Q: What does B3LYP-D4/C-PCM with 12 explicit outer waters give for [Ge(C₆H₅O₃)(OH)₃(H₂O)] in water (octahedral, singlet, ligand bound by 1 carbonyl O and 1 phenolic O; ligand, in any protonation state: maltolate)?
A: The mean bond length from Ge to the ligand's phenolic O is 1.915 Å, the mean bond length from Ge to the ligand's carbonyl O is 2.019 Å, the mean bond length from Ge to hydroxide is 1.853 Å, the mean bond length from Ge to water is 2.046 Å, the number of hydrogen bonds donated to the outer waters is 4 and the number of hydrogen bonds accepted from the outer waters is 6.